Task: estimate the DFT (PBEsol) result for PbRuO₃ (Pnma, orthorhombic) (at p = 2 GPa).
Answer: unit-cell edge length a 5.529 Å, unit-cell edge length b 7.687 Å, c-axis lattice parameter 5.623 Å, crystal density 9.902 g/cm3, mean distance to the closest neighbouring atom 2.081 Å and shortest center-to-vertex distance in the Pb coordination polyhedron 2.477 Å

Task: estimate the DFT (PBEsol) result for Na₂HfF₆ (sodium hexafluorohafnate) (P3̄1m, trigonal).
Answer: crystal density 4.510 g/cm3, unit-cell edge length a 5.485 Å and c-axis lattice parameter 4.783 Å

Q: What does DFT-LDA give for RuPd₃Ge₄ (Pm, monoclinic) ((001)-plane biaxial strain: +3%, cell clamped out of plane)?
A: The density of states N(E) averaged over approximately EF ± 0.2 eV is 0.425 states/eV per atom.

Task: estimate the r2SCAN meta-GGA result for In₅Br₄I (C2/m, monoclinic).
Answer: unit-cell edge length a 15.52 Å, unit-cell edge length b 4.741 Å, c-axis lattice parameter 11.61 Å, crystal density 4.544 g/cm3, mean distance to the closest neighbouring atom 3.238 Å and β angle of the conventional unit cell 119.2 degrees

Task: estimate the r2SCAN meta-GGA result for NiSn₄ (P3₁21, trigonal) (at the lattice parameters of IrSn₄).
Answer: bulk modulus B 60 GPa

Q: What does HSE06 hybrid DFT give for Cd₂TaN₃ (C2/m, monoclinic)?
A: The shortest center-to-vertex distance in the N coordination polyhedron is 2.070 Å and the d_max from N to its first coordination shell is 2.471 Å.

Task: estimate the r2SCAN meta-GGA result for ZrPtNi3Pd (Cm) (Cm order with 33% unlike pairs).
Answer: crystal density 11.58 g/cm3, mean distance to the closest neighbouring atom 2.502 Å, unit-cell edge length a 8.342 Å, unit-cell edge length b 4.966 Å, c-axis lattice parameter 8.374 Å and β angle of the conventional unit cell 109.8 degrees

Task: estimate the r2SCAN meta-GGA result for Hf₄Ti₂SiGe₃ (Amm2, orthorhombic) (-2.4% strain applied along the [100] axis).
Answer: density of states N(E) averaged over approximately EF ± 0.2 eV 0.712 states/eV per atom, ΔE vs. the undeformed cell 5.937 meV per atom and uniaxial stress σ (positive in tension) -4.387 GPa